Calculated properties

Crystal, System, Functional, Remark, Gallium-71 quadrupolar coupling C_Q [MHz]
amorphous Ga-Zn oxide (Ga:Zn = 1:2), "Ga atom (bonded to 4 O at 1.83 to 1.88 Å) (the 2nd highest in coupling of 3 such), defect-free, quenched sample 2", r²SCAN with semicore states, "such values missed their lab check; a learned potential made the glass; the sign means little, as η is near 1", 14.3
amorphous InGaZnO4 of low density (5.24 g/cm³), "Ga atom (bonded to 4 O; 2.69 Å from the defect) at interstitial H (charge -1; as a hydroxyl; nearest metals Zn at 2.5 Å, Ga at 2.7 Å, In at 2.9 Å, Ga at 3.3 Å and Ga at 3.6 Å)", LAK on r²SCAN geometries, "such values missed their lab check; a learned potential made the glass; metals trap two of the electrons, and in HSE06 such forms are almost never as stable as charge +1; includes a lasting rearrangement of the glass", 16.2